At the HSE06 on r2SCAN+rVV10 geometries level, Pca21-phase ZrO2 doped with 6.25% La and 3.12% Ti (cation-site basis) and containing 1.56% compensating O vacancies (O-site basis) (zero stress, single Zr29La2TiO63 SQS cell, homogeneous polarization switching with polar and spacer layers interchanged) shows a theoretical band-gap energy (at the transition state) of 4.83 eV.
According to HSE06 on r2SCAN+rVV10 geometries, the 180° domain wall on (100) in polar orthorhombic (Pca21) Hf0.5Zr0.5O2 (with the tetragonal pattern kept and the polar layers in register, cations ordered in planes that alternate along c, at +1% biaxial strain across the polar axis) (remark: not checked against measurements) has a theoretical band-gap energy (of a single domain, on the supercell's k-mesh) of 5.60 eV, a theoretical band-gap energy (with the walls, on the supercell's k-mesh) of 5.34 eV, an E_VBM − E_VBM(single domain) of 0.16 eV and a conduction band offset relative to a single domain of -0.10 eV.
According to DD-PBE0 on r2SCAN+rVV10 geometries, TiO2:Be,W (rutile, 1 Be_Ti + 1 W_Ti in 8 f.u.) (most stable of the configurations tested, unstressed, P1 space group) (remark: not checked against measurements; the rutile cell is partly reconstructed) has a theoretical band-gap energy of 3.66 eV.
At the HSE06 level, wurtzite Al0.67Sc0.33N with Y on 2.08% of the cation sites (stress-free, one quasi-random Al31Sc16YN48 cell) (remark: this method missed its lab check) shows a theoretical band-gap energy (counting any defect levels) of 4.58 eV.